[r2SCAN+rVV10] a free-standing (111) film of 8 cation layers cut from polar orthorhombic (Pca21) HfO2, polar axis c, bare (remark: not checked against measurements; rough; far above the gap, so probably not the lowest triplet): triplet energy relative to the singlet = 4.7 eV
[r2SCAN+rVV10] freestanding (011)-oriented ZrO2 thin film 8 cation layers thick, cut from the ferroelectric orthorhombic Pca2_1 phase, polar c axis, Cl⁻ adsorption on the positive face and H⁺ adsorption on the negative face, 1 of each per 38 Å² surface cell (remark: not checked against measurements; rough): triplet energy relative to the singlet = 4.3 eV